Computed values

| formula | symmetry | case | theory | remark | result |
|---|---|---|---|---|---|
| α-cristobalite SiO2(101) with 4.9 single silanols per nm² | - | band of the Si-O stretch of OH bonded to Si (mixed with the motion of the slab's own bonds; 3 modes per cell) at the reacting site after the step Hf-O-H* + ZnEt2 → Hf-O-ZnEt* + C2H6 (earlier: HfCl4 binds at O-H and loses Cl as HCl, then H2O replaces the grafted group's Cl with OH, releasing HCl (three times)), 1.6 nm² cell | PBEsol | not checked against measurements; another conformer than in r2SCAN+rVV10; the product may have lower forms | IR intensity per cell from the dynamic dipole normal to the surface 140 km/mol |
| N1 W1 | Pm3̄m | Br trapped at a vacancy of W, Br at W vacancy, 3 W and 7 N neighbours, host N displaced off lattice sites, vacancy formation included, Br₂ gas and elemental W references | r2SCAN | not checked against measurements | energy of solution ΔE_sol (ZPE not included) 4.72 eV; solution energy E_sol including zero-point energy 4.75 eV |
| HfSiO4 | I41/amd | F on O's site next to P on Si's site, charge -4, C1 symmetry, local vibrational mode: the 3rd highest of 3, mostly of atoms other than the defect's P and F, in a phonon gap | PBEsol at r2SCAN's lattice | its lab check passed, but had no case like this; may lie within the host's longitudinal optical band | harmonic vibrational wavenumber 682 cm^-1 |
| C vacancy with added 4 H near the interface of SiO2 on the polar faces of 4H-SiC | - | 3.8 Å deep in 4H-SiC, interface 1, Si-face (0001) 4H-SiC/SiO₂ | HSE06 | one site in one model; not checked against measurements | binding energy (positive if bound) relative to 4 separate atoms of interstitial H 7.0 Å into the 4H-SiC (Fermi level at the VBM of 4H-SiC) 1.26 eV; binding energy (positive if bound) relative to 4 separate atoms of interstitial H 7.0 Å into the 4H-SiC (Fermi level at mid-gap of 4H-SiC) 9.30 eV; binding energy (positive if bound) relative to 4 separate atoms of interstitial H 7.0 Å into the 4H-SiC (Fermi level at the CBM of 4H-SiC) 3.81 eV |
| baddeleyite (ZrO₂) | - | N dopant on an O site (NO), charge state +2, 3-fold coordinated O site, C1 symmetry | r2SCAN | - | N–O bond length at the defect 1.387 Å; total magnetic moment (spin contribution) 1 μB |
| reaction Ru(acac)2(CO)2(g) + 3/2 HCHO(g) → Ru(s) + 3 C2H2(g) + 15/2 CO(g) + 11/2 H2(g) | - | acac: acetylacetonate | CCSD(T) with measured sublimation enthalpies | - | ΔH_298K for the reaction 11.42 eV |
| the second transition state in the aqueous cleavage of the Si-O bond of SiF-O at a corner of the prism Si6O9, on the edge between its two triangles, whose other corners bear H (a cluster model of SiO2) by OH⁻ | - | 3 further explicit waters, etchant at 1 mol/L, associative path; at this point: Si-O breaks | ωB97M-V/SMD//B3LYP-D4 | - | Wiberg bond order between the central Si and the leaving O 0.19; intrinsic atomic orbital (IAO) charge on the Si center 1.94 e; IAO charge on the leaving O -1.03 e |
| atomic Cl on Si-terminated IrSi(011) (b < a < c setting) with 7.6 Si per nm² preadsorbed | - | surface cell area 1.57 nm² | rev-vdW-DF2 | the surface itself rearranges | q_ads (Bader) -0.74 e; adsorption-induced work function change 0.04 eV; highest adsorbate normal-mode frequency (harmonic approximation) 321 cm^-1 |
| amorphous indium gallium zinc oxide with an atomic ratio of In:Ga:Zn = 2:1:3 | - | O atom (bonded to 3 In at 2.08 to 2.22 Å), pristine, quenched model 5 | HSE06 on r2SCAN geometries | such values missed their lab check; a learned potential made the glass | oxygen-17 quadrupolar coupling C_Q 3.83 MHz |
| bare InP(110) | - | surface In atom (bonded to 3 P, and to Cl of the adsorbate; 0.2 Å below the adsorbate-free surface's top heavy atom) beside reacted SiH2Cl2 (split into ClH2Si (on P) and Cl (on In)), coverage 0.68 per nm² | r2SCAN+rVV10 | other products may be lower | smallest bonded In–P distance 2.52 Å; maximum In–P bond length 2.66 Å; distance from surface In to the bonded Cl atom of the adsorbate 2.38 Å |
| Co on Mo's site beside O on S's site in free-standing monolayer 2H-MoS2 | - | - | dielectric-dependent range-separated hybrid r2SCAN | a charge is only barely stable; such values missed their lab check | (-1/-2) CTL above the VBM 2.64 eV; (-1/-2) CTL below the CBM 0.11 eV; absolute (-1/-2) transition level (vacuum level = 0) -4.02 eV |
| amorphous In2O3 | - | In atom (bonded to 5 O; 2.98 Å from the defect) at interstitial H (charge -1; as a hydroxyl; nearest metals In at 2.6 Å, In at 2.7 Å, In at 2.8 Å, In at 2.8 Å and In at 2.9 Å) | HSE06 on r2SCAN geometries | such values missed their lab check, which had only other elements; a learned potential made the glass; metals trap two of the electrons, and in HSE06 such forms are almost never as stable as charge +1; includes a lasting rearrangement of the glass | C_Q(¹¹⁵In) -156 MHz |
| bare Ag(111) surface | - | ordered monolayer of the amine C10H6F17N (R-NH2 → RNH2*, R = 1H,1H,2H,2H-perfluorodecyl), surface density 2.78 molecules per nm², 1 in each cell | optB88-vdW on rev-vdW-DF2 geometries | not checked against measurements | grafting energy per molecule from the vapour onto the ungrafted surface (favourable when negative) -1.77 eV |
| elementary step SiH₃CH₃* → SiH₂CH₃* + H* on the Si termination of NbSi₂(101̄2) at 6.5 nm⁻² Br precoverage | - | surface cell area 1.53 nm² | r2SCAN+rVV10//rev-vdW-DF2 | the same calculation in rev-vdW-DF2 missed its lab check on clean surfaces' barriers; the surface itself rearranges | E_a,rev (from separately adsorbed products) 1.07 eV; E_a,app (from the gas-phase reactant) 0.50 eV |
| Te1 Zn1 | F4̄3m | (111) slab, step-cut slab, t = 21.2 Å, 2D cell parameters 8.65 Å, 8.65 Å and 60°, Zn atom nearest the vacuum on one side | r2SCAN | may depend on the slab's thickness | Bader charge 0.54 e; shortest Zn-Te interatomic distance 2.542 Å |
| C-type Y₂O₃ | - | Al dopant on an Y site (AlY), 6-coordinate Y site, mean Y–O bond length 2.28 Å, spin-only moments 1 μB (charge +1) and 0 μB (charge 0) | HSE06 | such energies were too low in their lab check | E_em^vert (e⁻ capture, initial q = +1) 3.52 eV |
| single Ne atom on a freestanding 1H-WSe₂ monolayer with one Se vacancy in the top surface | - | - | HSE06-D3(BJ) on r2SCAN+rVV10 geometries | r2SCAN+rVV10 missed its lab check on the few such cases measured; bonds of the sheet break open; new bonds form within the sheet; partly strain, at r2SCAN+rVV10's lattice constant | relative energy of the membrane-crossing TS (free gas + sheet = 0) 7.01 eV; barrier to pass through the sheet from the upper-side physisorption well 7.07 eV; height of the highest peak of the crossing energy profile above the well within the opening 4.58 eV |
| Si₂H₆(ads) → SiH₃SiH₂(ads) + H(ads) on Si-terminated tetragonal WSi₂(112), CO-precovered at 9.6 nm⁻² | - | surface cell area 1.24 nm² | rev-vdW-DF2 | the layer has a lower arrangement that the search missed; the surface itself rearranges; counts from the reactant's rearranged layer; the search may have missed a lower arrangement of the layer; may include a further rebuilding of the surface; the layer is metastable | Si–H distance in the transition state, breaking bond 2.09 Å; imaginary frequency of the transition state (magnitude, rigid slab) 355 cm^-1; net QTAIM charge on the adsorbate in the transition state -0.19 e; change in forward activation energy on including zero-point energy -0.05 eV |
| hydrogen interstitial in the subsurface region of Mo(100) | - | H coverage 15.1 atoms/nm² (12 per cell), most weakly bound atom at its most stable site 2.15–4.3 Å below the surface, the rest staying adsorbed | rev-vdW-DF2 | - | H vib. freq. (fixed host, min. of 3 modes) 1035 cm^-1; middle of the three vibrational frequencies of H (host atoms fixed) 1421 cm^-1; highest of the three vibrational frequencies of H (host atoms fixed) 1571 cm^-1 |
| H out-diffusion at the Al-terminated γ-TiAl(110) surface | - | indices of the four-atom cell, the most weakly bound atom of an adsorbed layer of 10.2 H atoms/nm² (7 per cell), with the others left on the surface, from its most stable site up to 2.15 Å deep to that on the surface | rev-vdW-DF2 | not checked against measurements | energy barrier for the entire pathway, neglecting zero-point vibrational energy 0.71 eV |
| amorphous Si2N2O with 1.7 NH2, 3.4 OH and 3.4 NH per nm² | - | C atom (bonded to 2 H and 2 C; one of 2 alike) of intact adsorbed butanal, coverage 0.85 per nm² | r2SCAN on r2SCAN+rVV10 geometries | one small patch, and a learned potential made the glass; the surface is metastable, as it has a lower form | ground-state Bader charge of C 0.08 e; final-state partial charge on C from Bader analysis, including the charge of the core hole -1.06 e; increase in the adsorbate's Bader electron population with the core hole (an overestimate of the charge transfer) 0.14; highest minus lowest initial-state C 1s core-level shift (CLS) among like atoms 0.05 eV |
| Ge–Ge bond cleavage in the SiGe cluster model Ge(SiH₃)₂(OH)-GeH₃ by OH⁻ in aqueous solution | - | associative pathway, 3 additional explicit waters, etchant concentration 1 mol/L | ωB97M-V/SMD//B3LYP-D4 | this method missed its lab check | electronic energy of TS2 (Ge–Ge bond cleavage) relative to separated reactants -4.3 kJ mol⁻¹ |
| amorphous indium gallium zinc oxide with an atomic ratio of In:Ga:Zn = 3:1:1 | - | Zn atom (bonded to 4 O; to 3 O without the defect; 3.68 Å from the defect) at an O vacancy holding two H (charge 0; as two H on metals; the missing O was bonded to 3 In and 1 Zn; nearest metals In at 2.1 Å, In at 2.1 Å, Zn at 2.3 Å, In at 2.5 Å and Zn at 2.9 Å) | HSE06 on r2SCAN geometries | such values missed their lab check; a learned potential made the glass | ⁶⁷Zn quadrupole coupling constant (C_Q) 39.1 MHz |
| diamond cubic Si | Fd-3m | interstitial F, charge -1 | r2SCAN + T-matrix | not checked against measurements | lowest resonance frequency of phonon scattering from scattering phase shifts, sharp and broad resonances alike 2.9 THz |
| reaction H2* → 2 H* on Ni/Si-terminated NiSi(010) (axes b < a < c) | - | - | optB88-vdW//rev-vdW-DF2 | the same calculation in rev-vdW-DF2 missed its lab check | reaction barrier measured from the adsorbed reactant 0.40 eV; E_a,app (from the gas-phase reactant) 0.34 eV |
| W(110) clean surface | - | reaction NH2* → NH* + H* (ligand's decomposition on a metal; following NH3 → NH2* + H), 1.13 nm² surface cell | r2SCAN+rVV10 | not checked against measurements | reaction energy ΔE -1.08 eV; ΔE_r to the product at the lowest-energy site found -1.14 eV |
| β-Si₃N₄(0001) (NH₂: 6.0/nm², NH: 6.0/nm²) | - | reaction N-H* + N-Ti(OiPr)3* → (N)2Ti(OiPr)2* + iPrOH (later ligand exchange; following N-H* + Ti(OiPr)4 → N-Ti(OiPr)3* + iPrOH; the grafted Ti is bonded to one NH of the surface), 1.50 nm² supercell | RPBE//r2SCAN+rVV10 | not checked against measurements; may be largely strain | reaction energy to the separated products 0.91 eV; reaction energy excluding product desorption 1.08 eV; energy required to desorb the gaseous product -0.17 eV |
| interstitial H near the interface of Si3N4 on Si(111) | - | 0.9 Å into the amorphous Si3N4 from interface 1, bonded to 1 N at charge +1, bonded to 1 N at charge -1, Fermi level at the VBM of Si, against H2 molecules | HSE06 | one site in one model; the H stays a proton, with its electrons on the stack's own atoms; not checked against measurements | defect formation energy E_f for q = 0 0.70 eV; defect formation energy E_f for q = -1 1.72 eV |
| Ga DB (N_3 back-bonds) with added F, Si₃N₄ on polar GaN, near-interface | - | distance from interface 1 0.6 Å, within GaN, (0001) Ga-face in contact with Si₃N₄ | HSE06 | one site in one model; the site was built around H, so may be tight; a lower structure may be missing; the passivant also bonds to other atoms; not checked against measurements | binding energy E_b referenced to an isolated F atom, positive for a bound state, with the defect charge unchanged at 0 6.12 eV; binding energy relative to an isolated F atom with the Fermi level at midgap of GaN (positive = bound) 5.08 eV |
| dimerized Ge(100)-(2×1) with one OH at the same end of every dimer in the row and one H at the opposite end | - | etch step (*Ge)2(*GeH)Ge(OH) + HCl(g) → (*Ge)(*GeH)GeCl(OH) + *GeH (HCl breaking the Ge-Ge back bond), Ge with initial-state bonds to O at 1.80 Å and to Ge at 2.44, 2.45 and 2.52 Å, 2.45 Å bond cleaving, in a 1.28 nm² cell | HSE06-D3(BJ)//r2SCAN+rVV10 with a ωB97M-V cluster correction | r2SCAN+rVV10 missed its lab check on barriers; a higher saddle may lie on the way; a lower path may exist; the saddle covers only a later part of the step; the saddle covers only part of the step | activation energy of the reverse reaction 1.82 eV |
| WC | P-6m2 | free-standing 1.28 nm thick (0001) film, 9 atomic layers, both faces W-terminated, with 6.8 H atoms/nm² adsorbed in an ordered layer on the top face | PBEsol on rescaled r2SCAN geometries | - | N(E_F) per atom of the conductor 0.289 states/(eV atom) |
| substitutional Re on the In site in freestanding InSe monolayer | - | - | HSE06 | - | favoured charge state q for E_F in the middle of the gap 0.00 e; most positive stable charge state 1 e; minimum stable defect charge q_min -1 e |